Computed values

Compound; Symmetry; System; Method; Remark; Result
Zr3GeO8; I-42m; Be substituting for Ge, 1 in 4; DD-r2SCANH; doubtful: a hybrid seldom loses a moment, so this one has probably kept a false state from its start; "calculated widest gap near the Fermi level 3.068 eV; calculated gap between filled and empty levels 1.270 eV; net spin moment of the cell 0.000 μB; largest spin moment on one atom 0.432 μB"
WSi3C4; Fmm2; -; PBEsol; -; volume 11.2 Å³/atom
Na3Ca2TaO6; Fddd; (001) surface plane, 4.9 Å thick layer; HSE06; -; "mean distance to the nearest neighbour 2.125 Å; distance between the film's outermost nuclei 3.181 Å; shortest distance between two atoms 1.984 Å"
TaWReS6; -; Cl_S (next to 1 Re and 2 W) in a sheet, 1 out of 30; PBEsol; -; substitution energy 1.32 eV